La5PdGe2 (Pbam) by r²SCAN -> (ρλ)_max (worst transport axis) 79.5 ×10⁻¹⁶ Ω m²
Ga₂NiCa₂ (C2/m, no. 12) by r²SCAN -> (ρλ)_max (worst transport axis) 44.7 ×10⁻¹⁶ Ω m²
Zn₃CoHf (P2₁/m, no. 11) by r²SCAN -> (ρλ)_max (worst transport axis) 26.2 ×10⁻¹⁶ Ω m²
TlAgO2 (R-3m) by r²SCAN -> (ρλ)_max (worst transport axis) 147 ×10⁻¹⁶ Ω m²